Calculated properties

SnPtSc2 in P21/m, (010)-oriented surface, 4.4 Å slab / MGGAC / electron affinity: 3.87 eV
TiSi3O8 in P2/m, N substituting for O (site 4 of 4), 12.5% N / WC / net μ_spin per cell: 1 μ_B / maximum spin magnetic moment on a single atom: 0.554 μ_B
copper germanide in Pm-3m, (311)-oriented surface, 11.0 Å slab / r²SCAN / E_surf: 1.30 J/m2
BiAuCs2 in Cmcm, Sb_{Bi} center, 1 out of 8 / DFT-LDA (remark: doubtful: it includes the strain energy of another functional's geometry) / substitutional energy: -0.30 eV
bixbyite In2O3 in Ia-3, Mn substituting for In (site 1 of 2), 1 in 16 / vdW-DF-cx / net μ_spin per cell: 3.926 μ_B / maximum spin magnetic moment on a single atom: 3.626 μ_B
V2Si2O7 in Fd-3m / r²SCAN / lattice parameter a: 9.115 Å
C3N in Cmmm, C_{N}^× center, 32-site supercell / r2SCAN+D3(BJ) / average outward breathing displacement of the defect's nearest neighbours: 0.128 Å / maximum host-atom displacement: 0.488 Å
CoCuLuAsP in C2221 / SevenNet-l3i5 (machine-learned potential) (remark: doubtful: it relaxed to a cell whose proportions differ from the given one's by over 8%) / E_form: -0.65 eV/atom